Calculated properties

We ran PBEsol on Al5Ti4 (#139) and found that its formation energy per atom is -0.4 eV/atom.

When In2Se2S3 (C2/m) is calculated with r²SCAN+D4 (remark: doubtful: it includes the strain energy of another functional's geometry), the formation energy per atom is -0.4 eV/atom.

We ran MACE-MPA-0 (machine-learned potential) on As2BaGe (#122) and found that its formation energy per atom is -0.6 eV/atom.

When AgCu (#11) is calculated with PET-OMat-S (machine-learned potential), the formation energy per atom is 0.1 eV/atom.

We ran HSE06 on Co3Ta (#139) (remark: doubtful: it includes the strain energy of another functional's geometry) and found that its formation energy per atom is 0.0 eV/atom.

We ran rev-vdW-DF2 on Mo4S10Ta (#8) (remark: doubtful: it includes the strain energy of another functional's geometry) and found that its formation energy per atom is -1.1 eV/atom.

When Al6Mo2Sc7Ti (#5) is calculated with r2SCAN (remark: doubtful: it includes the strain energy of another functional's geometry), the formation energy per atom is -0.4 eV/atom.

When Pb2Sn2Ta11Ti (#5) is calculated with r2SCAN, the formation energy per atom is 0.0 eV/atom.

When YWN3 (Ama2) is calculated with r²SCAN+SOC (remark: doubtful: it includes the strain energy of another functional's geometry), the formation energy per atom is -1.2 eV/atom.

We ran LDA on WHfTe2S2 (Cm) (remark: doubtful: it includes the strain energy of another functional's geometry) and found that its formation energy per atom is -0.7 eV/atom.

When Mo3Ti (#11) is calculated with r2SCAN, the formation energy per atom is -0.1 eV/atom.

When Sn2SrTe3 (#164) is calculated with PBEsol, the formation energy per atom is -0.7 eV/atom.

When Ca2N2Sr (#164) is calculated with HSE06, the formation energy per atom is -0.6 eV/atom.

We ran r²SCAN+D4 on Bi3O4S8Sb5 (#44) (remark: doubtful: it includes the strain energy of another functional's geometry) and found that its formation energy per atom is -0.7 eV/atom.

When Ag4Ca2Ge3Sn (#38) is calculated with MS-PBEl (remark: doubtful: it includes the strain energy of another functional's geometry), the formation energy per atom is -0.3 eV/atom.

We ran GAM on C3N2Ti8 (#12) (remark: doubtful: it includes the strain energy of another functional's geometry) and found that its formation energy per atom is -0.6 eV/atom.